{"compound": "HfPdAs", "space_group": "P-62m", "system": "(10-10) surface, 11.5 Å film", "method": "DFT-r2SCAN", "mean nearest-neighbour distance [angstrom]": 2.591, "extent of the slab's atomic coordinates along the surface normal [angstrom]": 10.08, "shortest interatomic distance [angstrom]": 2.457}
{"compound": "SrMg2Pd", "space_group": "Cmcm", "system": "barium dopant on a strontium site (BaSr), 1 in 8", "method": "r²SCAN+SOC", "remark": "doubtful: it includes the strain energy of another functional's geometry", "substitutional energy [eV]": 0.14}
{"compound": "β-SeO2", "system": "silver dopant on a selenium site (AgSe) (site 2 of 2), 1 in 8", "method": "PBEsol0", "remark": "doubtful", "total spin moment ms of the cell [μB]": 0.500, "largest local magnetic moment (spin contribution) [μB]": 0.276}
{"compound": "TaPtZn2", "space_group": "P4mm", "system": "(110) surface, 8.0 Å film", "method": "DFT-PBEsol", "mean density of states in a window of roughly ±0.2 eV centred on EF [states/eV per atom]": 0.529}
{"compound": "Ti2Ta2CoRu3Al8", "space_group": "Fmm2", "method": "DFT-PBEsol", "mean density of states in a window of roughly ±0.4 eV centred on EF [states/eV per atom]": 0.658, "mixing enthalpy with respect to P4mm TiTaCo2Al4 and P4mm TiTaRu2Al4 [meV per atom]": 8.663}
{"compound": "Li4PtO4", "space_group": "I4/m", "method": "DFT (LDA)", "remark": "doubtful: a missing or small moment may come from starting with too little spin, or none", "mean density of states in a window of roughly ±0.4 eV centred on EF [states/eV per atom]": 0.702}
{"compound": "In3Cu2Co2Sb3", "space_group": "P3m1", "method": "DFT-HSE06", "remark": "doubtful: it includes the strain energy of another functional's geometry", "formation energy from the elements [eV atom⁻¹]": 0.08}
{"compound": "MgBe5NiO8", "space_group": "Immm", "method": "DFT-HSE06", "computed bandgap energy [eV]": 3.42}
{"compound": "BaPd2SnSb", "space_group": "P4/nmm", "system": "(100) surface, 4.7 Å film", "method": "MS-PBEl", "WF [eV]": 3.51}
{"compound": "AgCuZnGeTe4", "space_group": "I-4", "system": "gallium dopant on a zinc site (GaZn), 1 in 5", "method": "r²SCAN+SOC", "remark": "doubtful: it includes the strain energy of another functional's geometry", "substitutional energy [eV]": 0.50}
{"compound": "brownmillerite-type Ca2Al2O5", "system": "tantalum dopant on a calcium site (TaCa), 1 in 8", "method": "BEEF-vdW", "total spin moment ms of the cell [μB]": 0.999, "largest local magnetic moment (spin contribution) [μB]": 0.609}
{"compound": "WHfTeS3", "space_group": "Cm", "method": "rVV10", "B0 [GPa]": 38}
{"compound": "Hf3Ti4N7", "space_group": "R3m", "method": "MACE-MPA-0 (machine-learned potential)", "formation energy from the elements [eV atom⁻¹]": -1.78}
{"compound": "Ba2HfOS3", "space_group": "Immm", "system": "(010) surface, 10.0 Å film", "method": "DFT-HSE06", "computed lowest direct bandgap [eV]": 2.751}
{"compound": "HfTa5C6", "space_group": "P-3m1", "system": "scandium dopant on a hafnium site (ScHf), 1 in 4", "method": "DFT-r2SCAN", "remark": "doubtful", "substitutional energy [eV]": 0.04}
{"compound": "Ti2TaNbCo4Al4", "space_group": "Cm", "method": "PET-OMat-S (machine-learned potential)", "volume per atom [Å³/atom]": 14.1}
{"compound": "Cd2HgO3", "space_group": "R-3m", "system": "(11-20) surface, 6.8 Å film", "method": "DFT-HSE06", "E_vac − E_VBM [eV]": 5.86}
{"compound": "V7Al", "space_group": "Cmmm", "system": "neutral V vacancy (next to 2 Al and 6 V), 32-atom cell", "method": "DFT (LDA)", "mean density of states in a window of roughly ±0.4 eV centred on EF [states/eV per atom]": 1.284}
{"compound": "AgTlO2", "space_group": "R-3m", "system": "gold dopant on a silver site (AuAg), 25% Au", "method": "SCAN", "mean density of states in a window of roughly ±0.4 eV centred on EF [states/eV per atom]": 0.228}
{"compound": "FeNiPt", "space_group": "Cmcm", "method": "DFT-r2SCAN", "mean density of states in a window of roughly ±0.4 eV centred on EF [states/eV per atom]": 0.601, "spin polarisation near the Fermi level [%]": -52.80, "largest local magnetic moment (spin contribution) [μB]": 3.261}
{"compound": "HgIn2PbCl4", "space_group": "C2/m", "method": "DFT-r2SCAN", "computed lowest direct bandgap [eV]": 1.968}
{"compound": "NbTa7Mo", "space_group": "Imm2", "method": "r²SCAN+D3(BJ)", "volume per atom [Å³/atom]": 17.5}
{"compound": "HfNbNiSi2", "space_group": "C2/m", "system": "(010) surface, 3.8 Å film", "method": "r²SCAN+rVV10", "WF [eV]": 4.44}
{"compound": "In3Ga2AlN6", "space_group": "R3", "system": "cadmium dopant on a gallium site (CdGa) (site 1 of 2), 1 in 4", "method": "DD-r²SCANH", "remark": "doubtful", "computed largest spacing between adjacent energy levels near the Fermi level [eV]": 1.352, "total spin moment ms of the cell [μB]": 0.000, "largest local magnetic moment (spin contribution) [μB]": 0.125}